Simulation summary

compound & functional & remark & result \\
\hline
elementary step CH$_3$F* + * → CH$_3$* + F* on Mo(110) & optB88-vdW//rev-vdW-DF2 & the same calculation in rev-vdW-DF2 missed its lab check & energy barrier for the surface reaction from the adsorbed initial state 0.65 eV; energy of the activated complex relative to the reactant in the gas phase 0.27 eV \\
detachment of C$_2$H$_4$ from surface-bound Ru(C$_2$H$_4$), with both C$_2$H$_4$ and Ru staying adsorbed, on Ru(0001) & rev-vdW-DF2 & this method missed its lab check & energy barrier for the surface reaction from the adsorbed initial state 0.53 eV \\